Simulation summary

* amorphous Ta2O5, one He atom, at one cell's lowest site, centred 2.55 Å from the nearest atom of the undisturbed glass, closest contact He to O 2.59 Å: PBE0-D3(BJ) on r2SCAN+rVV10 geometries (remark: not checked against measurements; a learned potential made the glass) gas insertion energy E_ins (w.r.t. the free gas, negative for binding) 0.00 eV
* amorphous HfO2 with 6.7 OH per nm², Cl atom (in Cl3Hf; bonded to Hf; one of 2 alike) of the adsorbed product of the step O-H* + HfCl4 → O-HfCl3* + HCl, coverage 0.84 per nm²: r2SCAN ΔSCF on r2SCAN+rVV10 geometries (remark: not checked against measurements; one small patch, and a learned potential made the glass; the product may have lower forms) Cl 2p3/2 CLS vs. Hf-bonded Cl in gas-phase HfCl4 -3.00 eV, initial-state term of ΔE_B(Cl 2p3/2) relative to Cl attached to Hf in HfCl4 gas -2.15 eV, final-state relaxation contribution to the Cl 2p3/2 chemical shift from chlorine bonded to hafnium in the free HfCl4 molecule -0.85 eV